Computed values

MgZnTe2 [R3m] by GGA-PBEsol → bulk modulus 42 GPa
KMgBi [P4/nmm, tetragonal], sheared by +1.5% between the [100] and [001] axes by PET-OMAD-S (machine-learned potential) (remark: without LO-TO splitting) → highest Γ-point phonon frequency 240 cm⁻¹
aluminium chloride, two-dimensional crystal, isotropic in-plane strain of +2% by GGA-PBEsol (remark: without LO-TO splitting) → highest Γ-point phonon frequency 487 cm⁻¹
TiNbN2 [I41/amd] by rev-vdW-DF2 → formation energy per atom -1.6 eV/atom